Calculations on an O atom (bonded to 2 In and 1 Ga; 3.40 Å from the defect) at an O vacancy (charge +2; the missing O was bonded to 2 In and 1 Ga; nearest metals In at 2.2 Å, Ga at 2.3 Å, In at 2.4 Å, In at 3.3 Å and Ga at 3.6 Å) in low-density non-crystalline InGaZnO$_{4}$ (mass density 5.53 g/cm³) with LAK on r²SCAN geometries (remark: such values missed their lab check; a learned potential made the glass) yield a quadrupole coupling C_Q of ¹⁷O of 4.18 MHz. With transition-state theory on rev-vdW-DF2//r²SCAN+rVV10, we obtain for the reaction PCl3 → PCl2* + Cl* (opening one of the surface's Si-O bonds) on dried a-SiO$_{2}$ with strained, exposed Si sites and 1.4 free OH/nm² (cell footprint 1.45 nm², gas pressure set to 10 Pa) (remark: this method missed its lab check on sticking probabilities; one patch of a glass that a learned potential made; the product can fall back, so it assumes a further step that takes 1 s; the slab has a lower form) a log10 of the net rate per site in s⁻¹, ignoring competing reactions (150 °C) of -1.3, a log10 of the net rate per site in s⁻¹, ignoring competing reactions (250 °C) of -1.4, a log10 of the net rate per site in s⁻¹, ignoring competing reactions (350 °C) of -3.0 and a log10 of the net rate per site in s⁻¹, ignoring competing reactions (450 °C) of -4.4.